Simulation summary

[Boltzmann transport at a constant relaxation time (r2SCAN's bands fitted to HSE06's, with spin-orbit coupling)] CuLuTe2 (Pnma), temperature: 600, bands: hse06, doping: 20: thermopower at 600 K for hole doping of 10²⁰ cm⁻³ within the constant scattering time approximation = 124 μV K⁻¹, hole m*_cond at p = 10²⁰ cm⁻³ and 600 K = 0.43 m_e, p-type N_v*K* at 600 K and a carrier density of 10²⁰ cm⁻³ = 1.3, power factor S²σ at optimal hole doping at 600 K for a relaxation time of 10 fs = 10.3 μW/(cm K²), p-type PF_max (best axis, 600 K, τ = 10 fs) = 12.6 μW/(cm K²), p-type power factor anisotropy at 600 K (best-axis peak over worst-axis value at the same doping) = 2.1